Computed values

At the harmonic transition-state theory on r2SCAN+rVV10//rev-vdW-DF2 level, the reaction SiN(CH3)2* + H* → HN(CH3)2* + Si* on Si-terminated ZrSi2(021) (axes c < a < b) (remark: the same calculation in rev-vdW-DF2 missed its lab check on barriers; the saddle is only one stage's, and another may be higher; DFT didn't follow the whole path) shows a log10 of the site-normalized forward rate constant in s⁻¹ at unit coverages, 200 °C of -7.6, a log10 of the site-normalized forward rate constant in s⁻¹ at unit coverages, 300 °C of -4.2, a log10 of the site-normalized forward rate constant in s⁻¹ at unit coverages, 400 °C of -1.8 and a common logarithm of the rate constant of the back reaction in s⁻¹ per site, at 300 °C and unit coverages of 2.7.